Computed values

compound; symmetry; method; largest spin moment on one atom [μB]
RbGeVO4; Pna21; PBE+U; 1.870